First-principles data

Crystal	System	Theory	Remark	Result
monoclinic (P21/c) Hf0.5Zr0.5O2 with In on 12.5% of the cation sites and Ta on 12.5% of the cation sites	stress-free, one quasi-random Hf12Zr12In4Ta4O64 cell	HSE06	-	tr(ε^S)/3 (static, relative) 19.0; ε_min^S (static, smallest principal value) 15.6; intermediate principal low-frequency dielectric constant at constant strain, ionic plus electronic 19.8; greatest principal value of the static relative permittivity tensor at zero strain change 21.4
Fe-doped polar orthorhombic ZrO2 (Pca2₁) with Fe on 6.25% of cation sites and charge-compensating vacancies on 1.56% of O sites	zero pressure, one Zr30Fe2O63 SQS	r²SCAN+rVV10	-	tr(ε^S)/3 (static, relative) 26.6; static k value along the long a-axis at fixed strain 21.9; clamped static relative permittivity along b 27.3; ε33^S (static, polar axis c) 30.6
P42/nmc-phase ZrO2 with 6.25% Ce on the cation sublattice, dopants filling neighbouring cation planes one by one, the planes normal to the c axis of the polar phase	Zr30Ce2O64 periodic cell, no epitaxial constraint, relaxed lattice	PBEsol	the same calculation in r2SCAN+rVV10 missed its lab check	tr(ε^S)/3 (static, relative) 50.0; ε_min^S (static, smallest principal value) 21.0; intermediate principal low-frequency dielectric constant at constant strain, ionic plus electronic 62.9; greatest principal value of the static relative permittivity tensor at zero strain change 66.2
P42/nmc-phase ZrO2 whose cation sites are 6.25% Al and whose O sites are 1.56% vacant, the vacancies compensating the dopant	-3% biaxial strain relative to the polar phase's (111) plane, lowest-energy orientation for this phase, one Zr30Al2O63 SQS cell	r²SCAN	the same calculation in r2SCAN+rVV10 missed its lab check; the tetragonal cell is distorted, and is tetragonal only on average; linear only in small fields	tr(ε^S)/3 (static, relative) 34.7; static ε^S33 in the film frame, fourfold axis at ~55° to the film normal 39.3; ε_min^S (static, smallest principal value) 18.5; intermediate principal low-frequency dielectric constant at constant strain, ionic plus electronic 36.3; greatest principal value of the static relative permittivity tensor at zero strain change 49.3
P42/nmc-phase Hf0.5Zr0.5O2 whose cation sites are 18.8% Cr and whose O sites are 4.69% vacant, the vacancies compensating the dopant	zero pressure, one Hf13Zr13Cr6O61 SQS	r²SCAN+rVV10	this method missed its lab check; the tetragonal cell is distorted, and is tetragonal only on average	tr(ε^S)/3 (static, relative) 26.3; ε_min^S (static, smallest principal value) 20.7; intermediate principal low-frequency dielectric constant at constant strain, ionic plus electronic 26.0; greatest principal value of the static relative permittivity tensor at zero strain change 32.3
In-doped polar orthorhombic ZrO2 (Pca2₁) with In on 6.25% of cation sites and charge-compensating vacancies on 1.56% of O sites	zero pressure, one Zr30In2O63 SQS	PBEsol	-	tr(ε^S)/3 (static, relative) 26.0; static k value along the long a-axis at fixed strain 22.1; clamped static relative permittivity along b 27.8; ε33^S (static, polar axis c) 28.1
P21/c monoclinic phase of ZrO2 with Er dopants at 6.25% of cation sites and charge-neutralizing O vacancies at 1.56% of sites	+2% biaxial strain relative to the polar phase's (111) plane, lowest-energy orientation for this phase, one Zr30Er2O63 SQS cell	LDA	not checked against measurements	tr(ε^S)/3 (static, relative) 20.3; out-of-plane static permittivity at fixed strain, long axis about 55° and twofold axis about 55° from the film normal, with the normal inside the obtuse monoclinic angle 20.7; average high-frequency dielectric constant ε∞ 5.37; ε_min^S (static, smallest principal value) 17.6; intermediate principal low-frequency dielectric constant at constant strain, ionic plus electronic 21.3; greatest principal value of the static relative permittivity tensor at zero strain change 22.0
polar orthorhombic (Pca21) ZrO2	(101) film at -3% biaxial strain	PBEsol	not checked against measurements	tr(ε^S)/3 (static, relative) 24.9; static dielectric constant perpendicular to the film plane at constant strain 26.7; average high-frequency dielectric constant ε∞ 5.54; static k value along the long a-axis at fixed strain 21.9; clamped static relative permittivity along b 24.9; ε33^S (static, polar axis c) 27.9
Al,Ce-codoped polar orthorhombic (Pca2_1) Hf0.5Zr0.5O2 with Al on 12.5% and Ce on 6.25% of the cation sites and compensating vacancies on 3.12% of the O sites	zero pressure, one Hf13Zr13Al4Ce2O62 SQS	r²SCAN+rVV10	-	tr(ε^S)/3 (static, relative) 26.7; static k value along the long a-axis at fixed strain 21.7; clamped static relative permittivity along b 25.2; ε33^S (static, polar axis c) 33.1
rutile TiO2 with 6 Sn for Ti in 8 formula units	one quasi-random cell, stress-free, space group Cm, the ideal rutile cell's axes a ≤ b, single domain at 0 K and fixed strain	PBEsol	the same calculation in r2SCAN+rVV10 missed its lab check; functionals disagree over twofold along one direction; functionals disagree on whether it's polar; undoped rutile TiO2 comes out much too soft	avg. static dielectric constant κ 27.2; zero-frequency relative permittivity along a 32.0; static permittivity in the b direction 32.0; εc(0) 17.6
aluminum and niobium co-doped HfO2, monoclinic P21/c polymorph, 6.25% and 6.25% of cation sites respectively	0% biaxial strain relative to the polar phase's (001) plane, lowest-energy orientation for this phase, one Hf28Al2Nb2O64 SQS cell	PBEsol	not checked against measurements	tr(ε^S)/3 (static, relative) 19.6; static permittivity normal to the film at fixed strain, with its long axis along the film's normal and its twofold axis in the film's plane 16.2; average high-frequency dielectric constant ε∞ 5.06; ε_min^S (static, smallest principal value) 16.0; intermediate principal low-frequency dielectric constant at constant strain, ionic plus electronic 21.4; greatest principal value of the static relative permittivity tensor at zero strain change 21.4
P21/c monoclinic phase of ZrO2 with In dopants at 12.5% of cation sites and charge-neutralizing O vacancies at 3.12% of sites	zero pressure, one Zr28In4O62 SQS	HSE06	-	tr(ε^S)/3 (static, relative) 18.6; ε_min^S (static, smallest principal value) 16.2; intermediate principal low-frequency dielectric constant at constant strain, ionic plus electronic 19.0; greatest principal value of the static relative permittivity tensor at zero strain change 20.5
Ba-doped polar orthorhombic ZrO2 (Pca2₁) with Ba on 3.12% of cation sites and charge-compensating vacancies on 1.56% of O sites	(111) layer biaxially strained by 0%, one Zr31BaO63 quasirandom cell, no configurational averaging	LDA	not checked against measurements	tr(ε^S)/3 (static, relative) 24.8; static dielectric constant perpendicular to the film plane at constant strain 25.0; average high-frequency dielectric constant ε∞ 5.47; static k value along the long a-axis at fixed strain 21.6; clamped static relative permittivity along b 26.2; ε33^S (static, polar axis c) 26.7
RP Sr5Ti4O13	(001) film at 0% biaxial strain, space group Ccce, the ideal Ruddlesden-Popper cell's axes a ≤ b, single domain at 0 K and fixed strain	LDA	the same calculation in r2SCAN+rVV10 missed its lab check; functionals disagree on whether it's polar	avg. static dielectric constant κ 207; out-of-plane static dielectric constant 44.3; zero-frequency relative permittivity along a 288; static permittivity in the b direction 288; εc(0) 44.3
Ga-doped rutile TiO2 with 2 Ga replacing Ti and 1 O vacancy per 16 formula units	lowest-energy config. found, zero-stress cell, s.g. Cm, ideal-rutile axes a ≤ b, monodomain, const. strain, 0 K	LDA	the same calculation in r2SCAN+rVV10 missed its lab check; functionals disagree on how polar it is; the cell is polar, so this may be a frozen ferroelectric's response; undoped rutile TiO2 comes out much too soft	avg. static dielectric constant κ 191; zero-frequency relative permittivity along a 112; static permittivity in the b direction 112; εc(0) 347
a (110) superlattice of rock-salt SrO and BaO	3 and 1 cation planes in turn, stress-free, space group Pmmm, pseudocubic axes a ≤ b, single domain at 0 K and fixed strain	r²SCAN+rVV10 with PBEsol's Born charges and ε∞	not checked against measurements	avg. static dielectric constant κ 27.3; out-of-plane static relative permittivity 23.7; zero-frequency relative permittivity along a 28.2; static permittivity in the b direction 28.2; εc(0) 25.5